Simulation summary

LuFe12 [I4/mmm] by r2SCAN meta-GGA => calculated band gap 0.0 eV
Sc2AgAl [Fm-3m] by DFT (PBE) => calculated band gap 0.0 eV